Simulation summary

- orthorhombic FeIr₃Ni₂ (space group Cmmm, No. 65), using the FeCo₃Ni₂ cell parameters: PBEsol magnetic moment per atom 0.30 Bohr magnetons per atom
- tetragonal HoY₂O₄I (space group P4/mmm, No. 123), using the HoBi₂O₄I cell parameters: HSE06 magnetic moment per atom 0.50 Bohr magnetons per atom
- V2Ti2S5Se3 (space group Pm): rev-vdW-DF2 magnetic moment per atom 0.10 Bohr magnetons per atom
- Cs2NaSmCl6 (space group Fm-3m): WC magnetic moment per atom 0.50 Bohr magnetons per atom
- monoclinic Mn₂Ru₅RhGa₄ (space group Cm, No. 8), under biaxial strain of +3% in the (010) plane: PBEsol (remark: not the ground state) magnetic moment per atom 0.43 Bohr magnetons per atom
- tetragonal UCo₅Si₃ (space group P4/mmm, No. 123), under biaxial strain of +0.75% in the (001) plane: AM05 magnetic moment per atom 0.60 Bohr magnetons per atom
- L12 CrPd3 (space group Pm-3m): PBEsol magnetic moment per atom 0.00 Bohr magnetons per atom
- L12 Fe3Ga (space group Pm-3m): r2SCAN magnetic moment per atom 1.81 Bohr magnetons per atom
- tetragonal Ti₃MoRu₃Co (space group P4mm, No. 99): HSE06 magnetic moment per atom 0.30 Bohr magnetons per atom
- V3Se2Te4 (space group P3m1), spins ferromagnetic: r2SCAN magnetic moment per atom 0.34 Bohr magnetons per atom
- rhombohedral Sc₄IrCoPt₂ (space group R-3m, No. 166), using the Sc₄IrCoNi₂ cell parameters: PBEsol magnetic moment per atom 0.06 Bohr magnetons per atom
- VPtSe2Te2 (space group P-3m1), on the lattice of TaPtSe2Te2: rVV10 magnetic moment per atom 0.20 Bohr magnetons per atom
- tetragonal FeRh₄AgGa₂ (space group P4/mmm, No. 123): r2SCAN magnetic moment per atom 0.61 Bohr magnetons per atom
- tetragonal CoPtNi₂Ag₄ (space group I4mm, No. 107): PBEsol+SOC magnetic moment per atom 0.31 Bohr magnetons per atom
- orthorhombic Pt₇Ni₅ (space group Pmm2, No. 25), under biaxial strain of +2% in the (010) plane: HSE12 magnetic moment per atom 0.63 Bohr magnetons per atom
- γ′-Ni₃Al: r2SCAN magnetic moment per atom 0.23 Bohr magnetons per atom [experiment: saturation moment per atom = 0.0563 μB (magnetization measurement)]
- hexagonal Ba₃Mn₂O₃S₄ (space group P6₃, No. 173), using the Ba₃V₂O₃S₄ cell parameters: PBEsol magnetic moment per atom 0.46 Bohr magnetons per atom
- CrCo5Cu2 (space group I4/mmm): r2SCAN (remark: doubtful) magnetic moment per atom 0.65 Bohr magnetons per atom
- hexagonal NbVPd₆ (space group P-6m2, No. 187): PBEsol magnetic moment per atom 0.17 Bohr magnetons per atom
- IrCo2 (space group Fd-3m): BEEF-vdW magnetic moment per atom 1.55 Bohr magnetons per atom
- MnIrZn4 (space group C2/m), +1.5% uniaxial strain along [100]: PBEsol magnetic moment per atom 0.00 Bohr magnetons per atom
- MnPd2Al (space group P4/mmm): LDA (remark: not the ground state) magnetic moment per atom 1.02 Bohr magnetons per atom
- orthorhombic MnFe₃PtNi (space group Pmm2, No. 25), under 7.5 GPa pressure: rev-vdW-DF2 (remark: doubtful) magnetic moment per atom 0.89 Bohr magnetons per atom
- BeMn3Te4 (space group P-4m2): PBEsol (remark: not the ground state) magnetic moment per atom 1.82 Bohr magnetons per atom